Relaxed structures from a DFT study of interstitial H near the interface of pseudomorphic In0.5Ga0.5As on InP(001)

They can include metastable forms and reference structures, such as a clean host or a free molecule. Learned potentials proposed many of the starting structures, and made any amorphous part.

A periodic cell (As112Ga48HIn144P80, net moment 1 μB), relaxed in HSE06:
385
Lattice="11.8138 11.8138 0 -11.8138 11.8138 0 0 0 35.5036" pbc="T T T"
As -1.536 1.57 0.747
As 1.535 4.339 0.746
As -7.442 7.476 0.749
As -1.535 7.476 0.746
As 4.371 7.476 0.746
As -4.372 10.246 0.747
As 1.534 10.245 0.746
As 7.441 10.246 0.747
As -7.442 13.383 0.747
As -1.536 13.382 0.747
As 4.371 13.382 0.748
As -4.373 16.152 0.747
As 1.534 16.151 0.749
As 7.442 16.153 0.748
As -1.536 19.289 0.748
As 1.535 22.06 0.748
In -0.001 0.001 2.18
Ga -2.954 2.954 2.231
Ga 2.953 2.955 2.229
In -5.907 5.907 2.181
In 0 5.908 2.179
In 5.906 5.907 2.179
Ga -8.86 8.861 2.231
Ga -2.953 8.861 2.23
Ga 2.953 8.861 2.23
Ga 8.859 8.861 2.23
In -5.907 11.814 2.179
In -0.001 11.814 2.18
In 5.906 11.814 2.181
Ga -2.954 14.767 2.23
Ga 2.953 14.767 2.231
In -0.001 17.721 2.181
As -1.597 4.455 3.673
As 4.309 4.455 3.672
As -4.309 7.361 3.673
As 1.596 7.361 3.673
As -7.504 10.362 3.673
As -1.598 10.361 3.673
As 4.309 10.361 3.673
As 10.215 10.361 3.672
As -10.217 13.269 3.672
As -4.31 13.268 3.673
As 1.596 13.267 3.673
As 7.503 13.268 3.673
As -1.598 16.268 3.673
As 4.309 16.268 3.673
As -4.312 19.174 3.672
As 1.597 19.175 3.673
In 0 2.955 5.118
In -5.907 8.862 5.118
In -0.001 8.861 5.119
In 5.905 8.861 5.118
In -5.908 14.768 5.117
In -0.001 14.767 5.118
In 5.906 14.768 5.119
In -0.001 20.675 5.117
Ga -2.953 5.908 5.161
Ga 2.953 5.908 5.16
Ga -8.861 11.816 5.159
Ga -2.954 11.814 5.16
Ga 2.952 11.814 5.161
Ga 8.86 11.815 5.16
Ga -2.955 17.721 5.159
Ga 2.953 17.721 5.16
As -4.323 4.424 6.608
As 1.583 4.423 6.609
As -1.585 7.393 6.609
As 4.322 7.392 6.609
As -10.23 10.332 6.606
As -4.323 10.33 6.609
As 1.583 10.33 6.609
As 7.49 10.33 6.608
As -7.492 13.3 6.608
As -1.585 13.299 6.608
As 4.322 13.299 6.608
As 10.229 13.3 6.608
As -4.324 16.237 6.608
As 1.583 16.236 6.607
As -1.587 19.206 6.606
As 4.323 19.207 6.607
In 0 0.002 8.075
Ga -2.953 2.955 8.076
Ga 2.953 2.955 8.077
In -5.907 5.909 8.075
In -0.001 5.908 8.077
In 5.906 5.908 8.077
Ga -8.861 8.864 8.073
Ga -2.954 8.861 8.078
Ga 2.953 8.861 8.078
Ga 8.859 8.861 8.076
In -5.908 11.815 8.075
In -0.001 11.814 8.077
In 5.905 11.814 8.076
Ga -2.955 14.768 8.076
Ga 2.952 14.768 8.076
In -0.003 17.72 8.073
As -1.592 4.431 9.545
As 4.314 4.431 9.546
As -4.316 7.385 9.545
As 1.591 7.385 9.546
As -7.499 10.339 9.543
As -1.592 10.338 9.546
As 4.314 10.338 9.546
As 10.222 10.338 9.542
As -10.223 13.292 9.545
As -4.317 13.292 9.543
As 1.59 13.291 9.545
As 7.498 13.291 9.542
As -1.593 16.245 9.544
As 4.314 16.245 9.542
As -4.316 19.198 9.545
As 1.588 19.201 9.536
In -0.001 2.955 11.014
Ga -2.955 5.908 11.013
Ga 2.952 5.908 11.014
In -5.908 8.863 11.012
In -0.001 8.861 11.014
In 5.906 8.861 11.014
Ga -8.861 11.815 11.012
Ga -2.955 11.816 11.011
Ga 2.953 11.815 11.013
Ga 8.86 11.814 11.009
In -5.908 14.768 11.014
In -0.002 14.768 11.012
In 5.907 14.768 11.009
Ga -2.954 17.721 11.012
Ga 2.949 17.726 11.001
In 0 20.675 11.009
As -4.325 4.438 12.479
As 1.583 4.44 12.483
As -1.585 7.377 12.483
As 4.322 7.377 12.483
As -10.231 10.344 12.479
As -4.324 10.348 12.48
As 1.583 10.346 12.483
As 7.492 10.347 12.479
As -7.491 13.283 12.482
As -1.586 13.283 12.481
As 4.323 13.286 12.479
As 10.228 13.282 12.479
As -4.323 16.252 12.482
As 1.582 16.261 12.472
As -1.583 19.19 12.479
As 4.314 19.193 12.472
Ga 2.953 2.954 13.93
Ga -8.863 8.86 13.929
Ga -2.955 8.864 13.928
Ga 2.955 8.864 13.931
Ga 8.863 8.862 13.925
Ga -2.954 14.768 13.931
Ga 2.953 14.781 13.916
Ga 8.859 14.766 13.927
In -0.003 5.907 13.974
In 5.906 5.907 13.972
In -5.908 11.815 13.973
In -0.004 11.813 13.972
In 5.908 11.816 13.968
In 11.812 11.811 13.967
In 0 17.722 13.971
In 5.893 17.719 13.957
As -1.604 4.407 15.416
As 4.31 4.407 15.421
As -4.333 7.412 15.396
As 1.595 7.41 15.419
As -7.507 10.313 15.417
As -1.597 10.311 15.422
As 4.31 10.32 15.417
As 10.217 10.313 15.418
As -10.217 13.31 15.412
As -4.31 13.314 15.42
As 1.591 13.336 15.397
As 7.503 13.315 15.418
As -1.597 16.222 15.418
As 4.307 16.222 15.416
As -4.304 19.221 15.412
As 1.596 19.222 15.419
Ga -2.984 5.913 16.832
Ga 2.948 11.846 16.832
In -0.004 2.945 16.901
Ga 2.951 5.912 16.857
In -5.91 8.862 16.913
In 0.002 8.858 16.923
In 5.918 8.865 16.9
Ga -8.863 11.812 16.86
Ga -2.953 11.813 16.863
Ga 8.86 11.815 16.86
In -5.906 14.766 16.915
In -0.001 14.77 16.913
In 5.905 14.769 16.911
Ga -2.952 17.723 16.861
Ga 2.953 17.721 16.862
In 0 20.674 16.913
As -4.374 4.523 18.343
As 1.555 4.492 18.336
As -1.572 7.277 18.313
As 4.403 7.274 18.334
As -10.279 10.428 18.348
As -4.368 10.425 18.347
As 7.445 10.429 18.347
As 1.547 10.469 18.312
As -7.439 13.191 18.343
As -1.532 13.196 18.347
As 4.371 13.201 18.343
As 10.279 13.197 18.347
As -4.366 16.334 18.343
As 1.535 16.336 18.348
As -1.534 19.105 18.347
As 4.371 19.106 18.348
In 3.052 8.934 19.825
In -0.069 5.81 19.878
In -8.86 8.86 19.907
In -2.948 8.86 19.911
In 5.915 11.822 19.948
In -8.843 14.752 19.916
In -2.951 14.765 19.904
In 2.955 14.767 19.904
In 8.853 14.76 19.901
In -2.952 20.673 19.906
In 0.001 -0.001 19.953
In -5.907 5.905 19.951
In -5.905 11.811 19.951
In -0.001 11.809 19.958
In -5.894 17.704 19.963
In 0 17.72 19.953
H 0.277 8.59 20.197
P 1.116 7.76 21.038
P 1.473 1.493 21.407
P -1.48 4.382 21.422
P -4.437 7.405 21.405
P 7.382 7.403 21.407
P -7.376 10.315 21.405
P 4.461 10.325 21.419
P -1.518 10.363 21.424
P -4.454 13.33 21.399
P 1.47 13.313 21.405
P 7.377 13.313 21.408
P -7.378 16.222 21.405
P -1.47 16.221 21.405
P 4.436 16.223 21.405
P 1.471 19.219 21.405
P -1.47 22.129 21.405
In 2.917 5.939 22.832
In 0.012 2.942 22.917
In -2.956 5.91 22.861
In 5.917 8.849 22.915
In -5.906 8.862 22.902
In -8.857 11.812 22.866
In 2.95 11.816 22.859
In 8.862 11.812 22.863
In -2.99 11.85 22.87
In -5.916 14.776 22.904
In -0.002 14.767 22.902
In 5.905 14.769 22.901
In -2.952 17.718 22.866
In 2.953 17.721 22.863
In 0 20.674 22.901
In -0.074 8.935 22.975
P -4.423 4.437 24.355
P 1.484 4.43 24.364
P -1.49 7.364 24.377
P 4.429 7.374 24.361
P -10.332 10.343 24.356
P -4.431 10.348 24.361
P 7.394 10.345 24.359
P 1.494 10.352 24.377
P -7.391 13.284 24.359
P -1.486 13.289 24.361
P 4.425 13.281 24.354
P 10.331 13.277 24.36
P -4.426 16.253 24.358
P 1.482 16.251 24.355
P -1.481 19.19 24.356
P 4.425 19.19 24.355
In 2.95 2.948 25.837
In -2.952 2.952 25.829
In -5.907 5.906 25.828
In 0.008 5.893 25.839
In 5.91 5.911 25.836
In -8.86 8.859 25.83
In -2.963 8.863 25.838
In 2.967 8.852 25.838
In -5.913 11.814 25.835
In -0.003 11.823 25.839
In 5.908 11.812 25.83
In -2.955 14.773 25.834
In 2.954 14.767 25.827
In 0.001 17.721 25.83
In -2.951 20.672 25.833
In 0.001 23.624 25.834
P -1.479 4.427 27.308
P -4.437 7.382 27.307
P 1.477 7.382 27.306
P -7.386 10.336 27.306
P -1.476 10.338 27.304
P 4.434 10.34 27.308
P -10.34 13.282 27.312
P -4.433 13.292 27.304
P 1.477 13.296 27.307
P 7.382 13.29 27.302
P -7.382 16.243 27.303
P -1.474 16.248 27.306
P 4.432 16.243 27.301
P -4.424 19.199 27.311
P 1.476 19.197 27.303
P -1.474 22.149 27.306
In -0.001 2.95 28.778
In -2.955 5.906 28.778
In 2.955 5.905 28.777
In -5.91 8.86 28.779
In 0 8.86 28.775
In 5.91 8.861 28.778
In -8.862 11.809 28.784
In -2.955 11.816 28.777
In 2.954 11.815 28.778
In 8.861 11.813 28.776
In -5.908 14.768 28.777
In 0 14.771 28.778
In 5.907 14.767 28.775
In -2.949 17.723 28.783
In 2.954 17.72 28.776
In 0.001 20.672 28.778
P 1.482 4.422 30.249
P -1.483 7.391 30.248
P 4.426 7.391 30.249
P -4.426 10.33 30.249
P 1.482 10.33 30.248
P -1.482 13.298 30.249
P 4.425 13.299 30.25
P 7.387 16.236 30.25
P -1.484 1.482 30.252
P -7.39 7.389 30.251
P 7.39 10.331 30.251
P -7.389 13.297 30.25
P -4.424 16.237 30.25
P 1.483 16.238 30.251
P -1.478 19.205 30.255
P 1.481 22.139 30.255
In -0.001 -0.001 31.705
In -2.955 2.953 31.741
In 2.953 2.953 31.74
In -5.908 5.906 31.704
In 0 5.907 31.702
In 5.907 5.907 31.703
In -2.954 8.861 31.739
In 2.954 8.86 31.739
In 8.861 8.861 31.742
In -5.907 11.814 31.704
In 0 11.814 31.702
In 5.907 11.815 31.704
In -2.954 14.767 31.741
In 2.954 14.768 31.741
In 0.002 17.721 31.707
In 2.953 20.671 31.744
P -1.471 4.452 33.196
P 4.436 4.452 33.196
P -4.436 7.362 33.196
P 1.47 7.363 33.195
P -7.377 10.358 33.197
P -1.471 10.359 33.196
P 4.435 10.359 33.196
P 10.342 10.359 33.2
P -10.343 13.269 33.197
P -4.436 13.269 33.197
P 1.471 13.269 33.196
P 7.377 13.27 33.198
P -1.471 16.265 33.197
P 4.436 16.265 33.198
P -4.436 19.176 33.197
P 1.471 19.175 33.201
In -0.001 2.954 34.647
In -5.907 8.86 34.648
In 0 8.86 34.646
In 5.906 8.861 34.647
In -5.907 14.768 34.647
In 0 14.767 34.648
In 5.907 14.767 34.649
In 0 20.674 34.65
In -2.954 5.907 34.694
In 2.953 5.907 34.693
In -8.861 11.814 34.694
In -2.953 11.814 34.694
In 2.953 11.814 34.694
In 8.859 11.815 34.696
In -2.954 17.721 34.694
In 2.954 17.72 34.698

A periodic cell (As112Ga48HIn144P80, charge -1), relaxed in HSE06:
385
Lattice="11.8138 11.8138 0 -11.8138 11.8138 0 0 0 35.5036" pbc="T T T"
As -1.535 1.568 0.746
As 1.535 4.339 0.746
As -7.442 7.475 0.746
As -1.534 7.475 0.746
As 4.372 7.475 0.745
As -4.371 10.246 0.746
As 1.536 10.245 0.745
As 7.442 10.245 0.746
As -7.442 13.384 0.746
As -1.535 13.382 0.746
As 4.372 13.381 0.746
As -4.372 16.153 0.745
As 1.535 16.152 0.746
As 7.443 16.152 0.746
As -1.536 19.289 0.746
As 1.535 22.06 0.745
In -0.001 0 2.18
Ga -2.954 2.953 2.23
Ga 2.953 2.954 2.23
In -5.907 5.906 2.179
In 0 5.907 2.18
In 5.906 5.907 2.179
Ga -8.861 8.861 2.229
Ga -2.953 8.86 2.229
Ga 2.953 8.86 2.23
Ga 8.859 8.86 2.23
In -5.907 11.814 2.179
In 0 11.813 2.179
In 5.906 11.813 2.18
Ga -2.954 14.767 2.229
Ga 2.953 14.766 2.229
In -0.001 17.72 2.179
As -1.598 4.453 3.673
As 4.309 4.454 3.673
As -4.31 7.36 3.671
As 1.597 7.36 3.673
As -7.505 10.361 3.671
As -1.597 10.36 3.672
As 4.309 10.36 3.673
As 10.216 10.36 3.673
As -10.217 13.267 3.673
As -4.311 13.268 3.672
As 1.597 13.266 3.672
As 7.503 13.267 3.673
As -1.598 16.267 3.672
As 4.309 16.266 3.671
As -4.311 19.174 3.673
As 1.596 19.174 3.671
In -0.001 2.953 5.121
In -5.907 8.861 5.117
In -0.001 8.86 5.121
In 5.906 8.86 5.121
In -5.907 14.767 5.12
In -0.001 14.767 5.118
In 5.906 14.767 5.121
In -0.001 20.673 5.12
Ga -2.955 5.907 5.162
Ga 2.953 5.907 5.163
Ga -8.861 11.813 5.162
Ga -2.954 11.814 5.16
Ga 2.952 11.813 5.162
Ga 8.859 11.813 5.162
Ga -2.955 17.72 5.162
Ga 2.952 17.719 5.158
As -4.325 4.423 6.61
As 1.583 4.422 6.61
As -1.586 7.391 6.609
As 4.322 7.391 6.611
As -10.23 10.328 6.609
As -4.324 10.33 6.607
As 1.583 10.33 6.611
As 7.49 10.329 6.61
As -7.492 13.297 6.609
As -1.585 13.298 6.607
As 4.321 13.298 6.609
As 10.228 13.298 6.609
As -4.323 16.236 6.61
As 1.583 16.236 6.607
As -1.585 19.204 6.609
As 4.321 19.204 6.603
Ga 2.953 2.952 8.081
In -5.912 5.909 8.079
In -0.002 5.907 8.081
In 5.906 5.906 8.082
Ga -2.955 8.862 8.079
Ga 2.952 8.86 8.082
Ga 8.859 8.859 8.081
In -5.907 11.814 8.08
In -0.003 11.814 8.081
In 5.905 11.813 8.081
In 11.812 11.812 8.079
Ga -2.954 14.765 8.08
Ga 2.95 14.767 8.079
Ga 8.858 14.767 8.08
In -0.001 17.718 8.08
Ga 2.955 20.67 8.078
As -1.595 4.43 9.546
As 4.314 4.428 9.548
As -4.321 7.388 9.544
As 1.59 7.384 9.548
As -7.496 10.332 9.544
As -1.595 10.338 9.547
As 4.314 10.337 9.548
As 10.222 10.335 9.546
As -10.223 13.288 9.546
As -4.315 13.29 9.547
As 1.588 13.293 9.546
As 7.496 13.291 9.547
As -1.591 16.241 9.546
As 4.311 16.245 9.545
As -4.316 19.197 9.548
As 1.593 19.194 9.544
In -0.001 2.953 11.017
Ga -2.961 5.909 11.012
Ga 2.951 5.905 11.019
In -5.902 8.867 11.026
In -0.002 8.863 11.018
In 5.906 8.86 11.02
Ga -8.86 11.806 11.012
Ga -2.953 11.815 11.023
Ga 2.948 11.815 11.016
Ga 8.858 11.811 11.018
In -5.905 14.767 11.02
In -0.002 14.766 11.025
In 5.904 14.77 11.015
Ga -2.954 17.716 11.017
Ga 2.948 17.717 11.021
In 0.003 20.671 11.015
As -4.325 4.438 12.483
As 1.581 4.435 12.483
As -1.597 7.379 12.475
As 4.321 7.374 12.483
As -10.231 10.344 12.483
As 1.579 10.35 12.482
As 7.491 10.344 12.486
As -4.32 10.352 12.498
As -7.488 13.27 12.474
As -1.586 13.282 12.492
As 4.317 13.289 12.478
As 10.228 13.281 12.482
As -4.322 16.251 12.486
As 1.579 16.25 12.495
As -1.578 19.184 12.477
As 4.322 19.189 12.48
Ga -8.86 8.858 13.932
Ga -2.945 8.866 13.947
Ga 2.949 8.861 13.931
Ga -8.857 14.751 13.921
Ga -2.955 14.767 13.946
Ga 2.947 14.758 13.945
Ga 8.858 14.764 13.935
Ga -2.947 20.665 13.928
In -5.909 5.908 13.975
In -0.017 5.908 13.962
In 5.905 5.907 13.98
In -5.903 11.827 13.994
In -0.002 11.814 13.987
In 5.9 11.82 13.97
In 11.811 11.812 13.978
In -0.012 17.715 13.992
As -1.6 4.404 15.418
As 4.315 4.376 15.398
As -4.313 7.408 15.419
As 1.567 7.414 15.394
As -7.503 10.31 15.418
As -1.583 10.309 15.442
As 4.298 10.332 15.406
As 10.215 10.31 15.419
As -10.218 13.311 15.417
As -4.316 13.333 15.444
As 1.598 13.302 15.438
As 7.501 13.312 15.419
As -1.612 16.222 15.44
As 4.308 16.222 15.419
As -4.29 19.211 15.41
As 1.599 19.22 15.419
Ga 2.937 5.892 16.787
In 0.004 2.957 16.918
Ga -2.953 5.911 16.862
In -5.904 8.864 16.92
In 5.913 8.869 16.86
Ga -8.855 11.814 16.861
Ga -2.944 11.824 16.869
Ga 2.923 11.776 16.904
Ga 8.852 11.805 16.869
In -0.008 14.759 16.919
In 5.905 14.768 16.914
Ga -2.997 17.689 16.91
Ga 2.951 17.718 16.869
In 0.002 20.672 16.913
In 0.048 8.893 16.958
In -5.875 14.824 16.964
As 4.368 7.27 18.196
As -4.368 4.521 18.346
As 1.543 4.528 18.335
As -1.533 7.3 18.331
As -10.278 10.432 18.346
As -4.368 10.432 18.349
As 7.434 10.419 18.345
As -7.432 13.2 18.33
As 4.369 13.201 18.337
As 10.277 13.196 18.342
As 1.533 16.333 18.349
As -1.531 19.101 18.336
As 4.373 19.106 18.349
As 1.644 10.334 18.446
As -1.536 13.2 18.366
As -4.47 16.449 18.455
In -2.951 2.95 19.907
In -0.021 5.896 19.936
In -8.861 8.863 19.905
In -2.945 8.86 19.904
In 0.04 11.779 19.916
In 5.912 11.836 19.945
In -8.869 14.744 19.889
In -2.989 14.81 19.87
In 2.956 14.762 19.905
In -2.93 20.678 19.897
In -0.002 0.002 19.954
In -5.904 5.906 19.952
In -5.906 11.821 19.95
In -0.003 17.722 19.952
In 5.69 6.112 20.143
In 3.148 8.653 20.077
H 4.428 7.375 21.194
P 1.463 1.494 21.404
P -1.473 4.4 21.405
P -4.433 7.405 21.403
P 1.396 7.376 21.427
P -7.376 10.318 21.403
P -1.468 10.326 21.395
P 4.459 10.387 21.43
P -4.425 13.313 21.395
P 1.464 13.312 21.397
P 7.387 13.316 21.407
P -7.406 16.14 21.428
P -1.468 16.214 21.397
P 4.438 16.223 21.404
P -4.356 19.241 21.432
P 1.472 19.22 21.404
P -1.465 22.137 21.407
In 2.985 5.935 22.814
In -2.948 11.819 22.847
In 0.012 2.963 22.907
In -2.949 5.907 22.859
In 5.89 8.84 22.858
In -5.903 8.863 22.895
In -0.023 8.867 22.902
In -8.859 11.817 22.859
In 2.951 11.841 22.865
In 8.856 11.807 22.871
In -5.898 14.741 22.904
In -0.001 14.765 22.888
In 5.909 14.766 22.898
In -2.923 17.715 22.867
In 2.954 17.72 22.86
In 0 20.675 22.898
P 1.497 4.452 24.346
P 1.484 10.345 24.348
P -4.423 16.251 24.349
P -4.423 4.438 24.354
P -1.49 7.375 24.366
P 4.429 7.379 24.364
P -10.33 10.345 24.354
P -4.42 10.348 24.351
P 7.381 10.335 24.35
P -7.389 13.273 24.367
P -1.48 13.284 24.353
P 4.428 13.295 24.367
P 10.335 13.285 24.353
P 1.482 16.249 24.353
P -1.468 19.192 24.369
P 4.427 19.192 24.352
In 0 0.003 25.826
In -2.95 2.953 25.825
In 2.946 2.96 25.818
In -5.905 5.908 25.825
In 0.008 5.898 25.818
In 5.907 5.909 25.823
In -8.859 8.861 25.824
In -2.958 8.861 25.828
In 2.957 8.859 25.821
In 8.858 8.869 25.82
In -5.905 11.807 25.829
In 0.004 11.811 25.819
In 5.916 11.81 25.82
In -2.954 14.769 25.819
In 2.955 14.775 25.83
In 0.009 17.721 25.831
P 1.478 1.477 27.302
P -1.475 4.431 27.301
P -4.434 7.384 27.305
P 1.474 7.385 27.298
P -7.381 10.333 27.306
P -1.475 10.338 27.3
P 4.432 10.341 27.299
P -4.429 13.29 27.3
P 1.476 13.291 27.3
P 7.384 13.292 27.302
P -7.38 16.241 27.299
P -1.473 16.243 27.3
P 4.434 16.25 27.306
P -4.426 19.197 27.299
P 1.483 19.199 27.307
P -1.473 22.151 27.302
In 0.001 2.953 28.769
In -2.952 5.906 28.771
In 2.955 5.907 28.764
In -5.908 8.858 28.777
In 0.001 8.859 28.768
In 5.908 8.86 28.764
In -8.86 11.814 28.771
In -2.951 11.814 28.77
In 2.956 11.815 28.768
In 8.862 11.815 28.77
In -5.907 14.767 28.768
In 0 14.766 28.77
In 5.909 14.768 28.771
In -2.951 17.722 28.769
In 2.958 17.723 28.778
In 0.002 20.676 28.771
P -1.481 1.484 30.248
P -4.424 4.424 30.249
P 1.483 4.424 30.244
P -1.481 7.391 30.247
P 4.426 7.391 30.243
P -10.33 10.33 30.249
P -4.423 10.331 30.248
P 1.483 10.331 30.244
P 7.389 10.33 30.244
P -7.387 13.297 30.247
P -1.481 13.298 30.248
P 4.426 13.299 30.247
P -4.424 16.237 30.245
P 1.482 16.236 30.247
P -1.48 19.204 30.247
P -7.387 7.391 30.256
In 0.001 0.001 31.699
In -2.952 2.953 31.736
In 2.954 2.954 31.733
In -5.904 5.906 31.703
In 0.002 5.907 31.697
In 5.907 5.907 31.695
In -8.861 8.862 31.74
In -2.952 8.86 31.736
In 2.955 8.86 31.732
In 8.86 8.861 31.733
In -5.906 11.814 31.699
In 0.002 11.813 31.698
In 5.908 11.813 31.697
In -2.953 14.768 31.735
In 2.954 14.767 31.736
In 0.001 17.721 31.699
P -1.469 4.452 33.194
P 4.437 4.452 33.193
P -4.434 7.363 33.197
P 1.472 7.363 33.193
P -7.376 10.36 33.197
P -1.47 10.358 33.195
P 4.437 10.358 33.192
P 10.343 10.358 33.194
P -10.342 13.27 33.194
P -4.435 13.27 33.195
P 1.471 13.269 33.194
P 7.378 13.269 33.194
P -1.471 16.265 33.194
P 4.436 16.264 33.196
P -4.436 19.176 33.192
P 1.47 19.176 33.196
In 0.001 2.954 34.645
In -5.906 8.861 34.646
In 0.001 8.86 34.644
In 5.907 8.86 34.643
In -5.907 14.768 34.644
In 0 14.767 34.644
In 5.907 14.766 34.645
In -0.001 20.674 34.645
In -2.952 5.907 34.692
In 2.954 5.907 34.69
In -8.86 11.815 34.692
In -2.953 11.814 34.691
In 2.954 11.813 34.69
In 8.86 11.813 34.691
In -2.954 17.721 34.69
In 2.954 17.72 34.692
